crystal	case	method	remark	result
amorphous SiO₂ with 4.1 OH/nm²	band of the rock of CH3 bonded to Si (mixed with the antisymmetric Si-C stretch of CH3 bonded to Si; the 3rd highest in wavenumber of 3 such; 3 modes per cell) at the reacting site after the step O-H* + SiMe3(OEt) → O-SiMe3* + EtOH, A_cell = 1.5 nm²	r2SCAN+rVV10	such values missed their lab check in r2SCAN+rVV10; one small patch, and a learned potential made the glass; the product may have lower forms	harmonic wavenumber of the band's lowest mode 673 cm-1; harmonic wavenumber of the band's highest mode 697 cm-1
2×1-reconstructed (100) face of silicon with one hydrogen atom chemisorbed on every dimer atom	band of the antisymmetric C-H stretch of CH3 bonded to O (the lower in wavenumber of 2 such; 2 modes per cell) at the reacting site after the step Si-H* + Si(nPr)(OMe)3 → Si-Si(nPr)(OMe)2* + MeOH, A_cell = 1.2 nm²	r2SCAN+rVV10	the product may have lower forms	harmonic wavenumber of the band's lowest mode 3040 cm-1; harmonic wavenumber of the band's highest mode 3048 cm-1
β-Si3N4(0001) with 6.0 NH2 and 6.0 NH per nm²	band of the antisymmetric C-H stretch of CH3 bonded to N (2 modes per cell) at the reacting site after the step N-H* + SiMe3(NMe2) → N-SiMe2(NMe2)* + CH4, 1.5 nm² cell	r2SCAN+rVV10	such values missed their lab check in r2SCAN+rVV10; the product may have lower forms	harmonic wavenumber of the band's lowest mode 3099 cm-1; harmonic wavenumber of the band's highest mode 3107 cm-1; harmonic wavenumber (as seen by a field normal to the surface) 3107 cm-1; harmonic wavenumber (as seen by a field parallel to the surface) 3102 cm-1